DFT results

GaSr6Zn (Cmmm, #65) | HSE06 (remark: doubtful: it includes the strain energy of another functional's geometry) | ΔHf: -0.1 eV per atom